First-principles data

crystal, system, functional, breaking C-H bond distance at the TS [angstrom], "dTS(H-O), forming bond [angstrom]", modulus of the imaginary harmonic frequency of the transition structure on a rigid slab [cm^-1], net Bader charge of the adsorbate at the transition state [e], ΔZPE‡ (forward) [eV]
reaction Ru(PhEt)(chd)* + O* → Ru(cyclo[C(CHCH3)CHCHCHCHCH])(chd)* + OH* on Ru(10-11), "PhEt: ethylbenzene, chd: 1,3-cyclohexadiene", rev-vdW-DF2, 1.57, 1.08, 409, -0.79, -0.15